{"compound": "rhombohedral Pd2NiGe4", "space_group": "R-3m, No. 166", "method": "hybrid DFT (HSE06)", "calculated band gap [eV]": 0.0}
{"compound": "Fe2CoNi3", "space_group": "Cmmm", "system": "(100) surface, 5.2 Å film", "method": "DFT (r2SCAN)", "work function [eV]": 4.6}